ωB97X-D3(BJ) gives gaseous BiF (name: bismuth monofluoride) an internuclear separation R(Bi–F) of 2.025 angstrom.